Simulation summary

Task: estimate the revTPSS result for rhombohedral Mo3Sb2 (R-3m, rhombohedral) (pressurized to 3 GPa).
Answer: DOS within ~0.2 eV of EF 0.755 states/eV per atom

Q: What does PW91 give for tetragonal Al3NAs2 (I-4m2, tetragonal)?
A: The elastic constant C33 is 110.8 GPa, the elastic constant C44 is 55.53 GPa, the Poisson's ratio (Voigt–Reuss–Hill average) is 0.269, the estimated Vickers hardness (empirical correlation) is 7.202 GPa, the speed of sound (longitudinal, polycrystalline) is 6.413 km s⁻¹ and the polycrystalline shear wave velocity is 3.606 km s⁻¹.

Q: What does GGA-PBEsol give for triclinic NaMnO2 (sodium manganese(III) oxide) (P-1, triclinic)?
A: The calculated Eg is 1.3 eV.

Task: estimate the rSCAN result for monoclinic Nb2As3 (C2/m, monoclinic).
Answer: average volume per atom 19 A^3/atom

Q: What does GGA-PBE give for tetragonal Bi2TiAlO6 (P4/mmm, tetragonal) (remark: without LO-TO splitting)?
A: The maximum zone-center phonon frequency (no LO-TO splitting) is 646 cm⁻¹.

Task: estimate the PBE+D3(BJ) result for hexagonal NbSTe (P-6m2, hexagonal).
Answer: average volume per atom 21 A^3/atom

Task: estimate the PET-MAD-S 1.6 (machine-learned potential) result for orthorhombic HfZrTiN3 (Imm2, orthorhombic) (+1.5% (001) biaxial strain).
Answer: strain energy 6.711 meV/atom and average in-plane stress (σxx + σyy)/2 (tensile > 0) 6.309 GPa

Task: estimate the r²SCAN result for monoclinic In5N2P3 (Cm, monoclinic) (-3% biaxial strain parallel to (11-20), zero out-of-plane strain).
Answer: DOS within ~0.2 eV of EF 0.060 states/eV per atom, strain energy 25.52 meV/atom and average in-plane stress (σxx + σyy)/2 (tensile > 0) -6.811 GPa

Task: estimate the WC result for a sheet of YSnSbS4 (on the lattice of ScSnSbS4) (remark: doubtful).
Answer: electron affinity 4.4 eV

Q: What does TPSS give for orthorhombic W2MoO9 (Cmmm, orthorhombic) (remark: doubtful: it includes the strain energy of another functional's geometry)?
A: The E_form is -2.0 eV atom⁻¹.

Task: estimate the GGA-PBEsol result for a two-dimensional crystal of VWS2Se2 (remark: doubtful).
Answer: work function 4.7 eV

Q: What does DFT-LDA give for ZnIn2S2Se2 (Cmm2) (remark: without LO-TO splitting)?
A: The maximum zone-center phonon frequency (no LO-TO splitting) is 318 cm⁻¹.

Q: What does GGA-PBE give for monoclinic Ni4Ag3In3 (P2/m, monoclinic) (+0.75% (100) biaxial strain)?
A: The lattice parameter a is 5.276 Å, the b is 4.430 Å, the cell parameter along the c axis is 7.496 Å, the calculated density is 8.557 g/cc, the average nearest-neighbour interatomic distance is 2.608 Å and the shortest Ni–neighbor distance in the first coordination shell is 2.584 Å.

Q: What does GGA-PBE give for InAlAsP (Pmm2) (+2% uniaxial strain along [100])?
A: The longest As bond length in the first coordination shell is 2.646 Å and the mean transverse normal strain is -0.523 %.

Q: What does PBE+D3(BJ) give for 2H-WSSe (+4.5% shear deformation between [1-100] and [11-20])?
A: The strain energy is 10.70 meV/atom and the stress in shear is 4.091 GPa.

Q: What does GGA-PBE give for tetragonal NiMo (P4/mmm, tetragonal)?
A: The average volume per atom is 13 A^3/atom.

Q: What does GGA-PBE give for rhombohedral Li5Sb (R32, rhombohedral)?
A: The average volume per atom is 18 A^3/atom.

Q: What does PBE+D3(BJ) give for rhombohedral LiSbO2 (R-3m, rhombohedral)?
A: The E_form is -1.3 eV atom⁻¹.

Q: What does r2SCAN+rVV10 give for tetragonal Sb2Te (P4/nmm, tetragonal)?
A: The DOS within ~0.2 eV of EF is 0.449 states/eV per atom.

Q: What does r2SCAN+D3(BJ) give for trigonal Sc2Bi2AsCl (P3m1, trigonal)?
A: The DOS within ~0.4 eV of EF is 0.709 states/eV per atom.

Q: What does GGA-PBE give for Mn2Co3Ni3 (Pmm2) (+6.75% shear strain between [100] and [001])?
A: The magnetization M is 1.1 μ_B/atom.

Q: What does r²SCAN give for CuAuGa2Se4 (I-4) (on the lattice of CuAgGa2Se4)?
A: The average nearest-neighbour interatomic distance is 2.454 Å and the average distance from the Au site to its 4 nearest neighbors is 2.595 Å.

Task: estimate the PBE+D3(BJ) result for monoclinic HfPtS2Se2 (P2/m, monoclinic).
Answer: calculated density 7.704 g/cc, average nearest-neighbour interatomic distance 2.488 Å, lattice parameter a 5.896 Å, b 3.661 Å, cell parameter along the c axis 5.976 Å and conventional-cell β 95.55 deg

Q: What does r2SCAN+rVV10 give for rhombohedral YInO3 (yttrium indate) (R3c, rhombohedral) (remark: doubtful: it includes the strain energy of another functional's geometry)?
A: The E_form is -2.9 eV atom⁻¹.